| compound | space group | case | functional | lowest optical phonon at the zone centre (negative if imaginary) [cm⁻¹] |
|---|---|---|---|---|
| L1₂-ordered AgPt3 | - | +1.5% (110) biaxial strain | GGA-PBEsol | 117.6 |
| AuPd | R-3m | +0.8% (0001) biaxial strain | GGA-PBEsol | 87.71 |
| S | P3221 | +1.5% biaxial strain in the (0001) plane | PET-OMAD-S+D3(BJ) (machine-learned potential) | 38.50 |
| zinc-blende GeSi | F-43m | biaxially strained by +3.6% in the (110) plane, cell otherwise fixed | Tersoff (force field) | 398.0 |
| PdS4Zr | P2/m | +2.4% (100) biaxial strain | LDA | -108.7 |
| hafnium germanate (HfGeO4) | P-4m2 | - | MACE-MPA-0 (machine-learned potential) | 37.36 |
| AlGa5P5Sb | P3m1 | - | GFN1-xTB (tight binding) | 29.45 |
| CoAg | P-6m2 | - | MACE-MPA-0 (machine-learned potential) | 82.49 |